{"compound": "reaction Ru(CH3)Cp(CO)2* + H* → RuCp(CO)2* + CH4* on Ru(0001) precovered with 10.1 H per nm²", "system": "surface cell area 1.59 nm²", "method": "rev-vdW-DF2", "remark": "this method missed its lab check on clean surfaces' barriers; the search may have missed a lower arrangement of the layer; the clean surface's value is doubtful; the clean surface's cell may differ in width", "coverage-induced shift of the transition-state energy from its clean-surface value, both relative to the gas phase [eV]": 0.31}
{"compound": "reaction Ir(CH2CHCHCH2)(Cp)* → Ir(CH2CHCHCH2)* + (Cp)* on Ir(111) precovered with 1.9 (Cp) per nm²", "system": "surface cell area 1.61 nm²", "method": "optB88-vdW//rev-vdW-DF2", "remark": "the same calculation in rev-vdW-DF2 missed its lab check on clean surfaces' barriers; the layer has a lower arrangement that the search missed; DFT didn't follow the whole path; it binds differently on the clean surface; the clean surface's value is doubtful", "coverage-induced shift of the transition-state energy from its clean-surface value, both relative to the gas phase [eV]": 0.20}
{"compound": "reaction Rh(EtCp)(cod)* → Rh(EtCp)* + cod* on Rh(211) precovered with 1.1 (EtCp) per nm²", "system": "1.78 nm² cell, cod: 1,5-cyclooctadiene", "method": "optB88-vdW//rev-vdW-DF2", "remark": "the same calculation in rev-vdW-DF2 missed its lab check on clean surfaces' barriers; the clean surface was searched harder than the layer; DFT didn't follow the whole path; the clean surface's value is doubtful", "coverage-induced shift of the transition-state energy from its clean-surface value, both relative to the gas phase [eV]": 0.25}
{"compound": "elementary step CH₃CH₂I* → CH₃CHI* + H* on N(CH₃)₂-covered Mo(110) with 4.5 preadsorbed N(CH₃)₂ per nm²", "system": "surface cell area 1.12 nm²", "method": "RPBE//rev-vdW-DF2", "remark": "the layer rearranges into a higher form than its reference, and a lower one may exist; the clean surface's value is doubtful; a reactant or product has no intact minimum; further bonds break past the saddle", "coverage-induced shift of the transition-state energy from its clean-surface value, both relative to the gas phase [eV]": 3.10}
{"compound": "reaction NiCp(NO)* → Ni(NO)* + (Cp)* on Ni/Si-terminated NiSi(111) precovered with 7.8 Ni per nm²", "system": "surface cell area 1.16 nm²", "method": "RPBE//rev-vdW-DF2", "remark": "it binds differently on the clean surface", "coverage-induced shift of the transition-state energy from its clean-surface value, both relative to the gas phase [eV]": -1.42}
{"compound": "reaction Ru(chd)(CO)3* → Ru(chd)(CO)2* + CO* on Al-terminated RuAl(100) precovered with 14.9 Al per nm²", "system": "1.61 nm² cell, chd: 1,3-cyclohexadiene", "method": "RPBE//rev-vdW-DF2", "remark": "the saddle has no imaginary mode on a rigid slab; the layer is metastable; it binds differently on the clean surface", "coverage-induced shift of the transition-state energy from its clean-surface value, both relative to the gas phase [eV]": 0.34}
{"compound": "reaction Si3H8* → SiH3SiH2SiH2* + H* on Si-terminated IrSi(011) (axes b < a < c) precovered with 2.5 CH2CHCH2 per nm²", "system": "surface cell area 1.57 nm²", "method": "optB88-vdW//rev-vdW-DF2", "remark": "the same calculation in rev-vdW-DF2 missed its lab check on clean surfaces' barriers; the saddle has no imaginary mode on a rigid slab; the layer rearranges into a higher form than its reference, and a lower one may exist; the saddle is mainly another motion than the bond's breaking; it binds differently on the clean surface; the clean surface's value is doubtful", "coverage-induced shift of the transition-state energy from its clean-surface value, both relative to the gas phase [eV]": 0.48}
{"compound": "reaction Ti(N(CH3)2)2Cl2* → Ti(N(CH3)2)2Cl* + Cl* on Si-terminated C54-TiSi2(111) precovered with 13.9 H per nm²", "system": "surface cell area 1.36 nm²", "method": "rev-vdW-DF2", "remark": "this method missed its lab check on clean surfaces' barriers; the surface itself rearranges; may include a further rebuilding of the surface; it binds differently on the clean surface", "coverage-induced shift of the transition-state energy from its clean-surface value, both relative to the gas phase [eV]": 1.17}